Calculated properties

We ran PET-OMat-S+D3(BJ) (machine-learned potential) on Au₂N₄TeSe (P1̄, triclinic) (P-1 order with 67% unlike pairs) (remark: doubtful: it relaxed to a cell whose proportions differ from the given one's by over 8%) and found that its ΔE vs. P1 order is -2.103 meV atom⁻¹.
We ran PBEsol on Cs2H2SSe (P-1) (P-1 order with 0% unlike pairs) (remark: doubtful: the cells may differ in a second way, such as a distortion that only some of them made, so their differences needn't come from the stated change) and found that its ΔE vs. P1 order is -0.599 meV atom⁻¹.
We ran r2SCAN+SOC on Zn₂In₂GaGe (P1̄, triclinic) (P-1 order with 33% unlike pairs) (remark: doubtful: it includes the strain energy of another functional's geometry) and found that its ΔE vs. P1 order is 4.390 meV atom⁻¹.